Formula & Space group & System & Functional & Result \\
\hline
BPS4 & I-4 & (100) surface, 13.2 Å film & DFT-r2SCAN & ⟨d$_{NN}$⟩ 1.940 Å; vertical distance between the film's topmost and bottommost nuclei 14.23 Å; min. internuclear distance 1.862 Å \\
CdInAlS$_{4}$ & R3m & two-dimensional crystal, 2-layer stack & PBE+D3(BJ) & ⟨d$_{NN}$⟩ 2.376 Å; thickness excluding van der Waals radii 21.98 Å; average interlayer spacing 12.47 Å \\
rock-salt scandium monobismuthide(001) & - & 8.9 Å slab & DFT-PBEsol & ⟨d$_{NN}$⟩ 2.914 Å; vertical distance between the film's topmost and bottommost nuclei 6.199 Å; min. internuclear distance 2.854 Å \\
α-cristobalite silicon dioxide(001) & P4$_{1}$2$_{1}$2 & 7.0 Å slab & DFT-PBEsol & ⟨d$_{NN}$⟩ 1.585 Å; vertical distance between the film's topmost and bottommost nuclei 6.109 Å; min. internuclear distance 1.524 Å \\
HfO2 & Pbca & (001) surface, 10.2 Å film & DFT-PBE & ⟨d$_{NN}$⟩ 2.044 Å; vertical distance between the film's topmost and bottommost nuclei 9.360 Å; min. internuclear distance 1.964 Å \\
MnP-type NiSi & Pnma & (001) surface, 11.0 Å film & DFT-PBEsol & ⟨d$_{NN}$⟩ 2.258 Å; vertical distance between the film's topmost and bottommost nuclei 9.550 Å; min. internuclear distance 2.222 Å \\
monoclinic GaAlO$_{3}$(100) & C2/m & 17.3 Å slab & DFT (LDA) & ⟨d$_{NN}$⟩ 1.830 Å; vertical distance between the film's topmost and bottommost nuclei 15.53 Å; min. internuclear distance 1.798 Å \\
Ga3P2As & P3m1 & (11-20) surface, 7.9 Å film & DFT-PBE & ⟨d$_{NN}$⟩ 2.377 Å; vertical distance between the film's topmost and bottommost nuclei 6.670 Å; min. internuclear distance 2.344 Å \\
B1 lithium fluoride(110) & - & 15.6 Å slab & DFT-PBEsol & ⟨d$_{NN}$⟩ 1.956 Å; vertical distance between the film's topmost and bottommost nuclei 14.09 Å; min. internuclear distance 1.874 Å \\
CdBiS$_{2}$Br(100) & C2/m & 13.2 Å slab & DFT-PBE & ⟨d$_{NN}$⟩ 2.609 Å; vertical distance between the film's topmost and bottommost nuclei 11.52 Å; min. internuclear distance 2.471 Å \\
MgZn2-type YRe$_{2}$(10$\bar{1}$0) & - & 4.7 Å slab & DFT-PBE & ⟨d$_{NN}$⟩ 2.640 Å; vertical distance between the film's topmost and bottommost nuclei 3.357 Å; min. internuclear distance 2.332 Å \\
L10 NiAu(110) & - & 8.3 Å slab & DFT-PBE & ⟨d$_{NN}$⟩ 2.616 Å; vertical distance between the film's topmost and bottommost nuclei 6.342 Å; min. internuclear distance 2.589 Å \\
BSbO4 & I41/amd & (110) surface, 6.7 Å film & DFT-r2SCAN & ⟨d$_{NN}$⟩ 1.591 Å; vertical distance between the film's topmost and bottommost nuclei 6.315 Å; min. internuclear distance 1.469 Å \\
Ti$_{2}$CN(10$\bar{1}$0) & P$\bar{3}$m1 & 7.8 Å slab & DFT-PBE & ⟨d$_{NN}$⟩ 2.084 Å; vertical distance between the film's topmost and bottommost nuclei 6.353 Å; min. internuclear distance 2.047 Å \\
FeB-type TiSi & Pnma & (100) surface, 9.7 Å film & DFT-r2SCAN & ⟨d$_{NN}$⟩ 2.452 Å; vertical distance between the film's topmost and bottommost nuclei 8.126 Å; min. internuclear distance 2.367 Å \\
dicopper antimonide(001) & P4/nmm & 18.5 Å slab & DFT-PBE & ⟨d$_{NN}$⟩ 2.614 Å; vertical distance between the film's topmost and bottommost nuclei 16.25 Å; min. internuclear distance 2.532 Å \\
CdZnTe$_{2}$(11$\bar{2}$0) & P3m1 & 6.6 Å slab & DFT-r2SCAN & ⟨d$_{NN}$⟩ 2.651 Å; vertical distance between the film's topmost and bottommost nuclei 4.974 Å; min. internuclear distance 2.577 Å \\
Zn2SSe & Cm & (010) surface, 9.7 Å film & DFT-PBEsol & ⟨d$_{NN}$⟩ 2.317 Å; vertical distance between the film's topmost and bottommost nuclei 8.238 Å; min. internuclear distance 2.236 Å \\
rock-salt silver(I) chloride(001) & - & 13.6 Å slab & DFT-PBEsol & ⟨d$_{NN}$⟩ 2.700 Å; vertical distance between the film's topmost and bottommost nuclei 11.05 Å; min. internuclear distance 2.668 Å \\
Hf$_{3}$Ge$_{2}$(100) & P4/mbm & 3.6 Å slab & DFT-PBE & ⟨d$_{NN}$⟩ 2.773 Å; vertical distance between the film's topmost and bottommost nuclei 2.097 Å; min. internuclear distance 2.664 Å \\
Pb$_{5}$S$_{3}$Se$_{2}$(11$\bar{2}$0) & R$\bar{3}$m & 8.5 Å slab & DFT-r2SCAN & ⟨d$_{NN}$⟩ 2.774 Å; vertical distance between the film's topmost and bottommost nuclei 6.545 Å; min. internuclear distance 2.732 Å \\
CdHg2S3 & P3m1 & (11-20) surface, 4.2 Å film & DFT-PBEsol & ⟨d$_{NN}$⟩ 2.451 Å; vertical distance between the film's topmost and bottommost nuclei 2.473 Å; min. internuclear distance 2.450 Å \\
In$_{2}$SeS & P6$_{3}$mc & two-dimensional crystal, layer number N = 1 & r2SCAN+D3(BJ) & ⟨d$_{NN}$⟩ 2.583 Å; thickness excluding van der Waals radii 5.233 Å; a 3.940 Å \\
Co & Fm-3m & (111) surface, 6.1 Å film & DFT-PBE & ⟨d$_{NN}$⟩ 2.459 Å; vertical distance between the film's topmost and bottommost nuclei 3.995 Å; min. internuclear distance 2.459 Å \\